At the HSE06 level, BaLaAgS2Se (space group Cmcm) shows a volume of 28 Å³ per atom.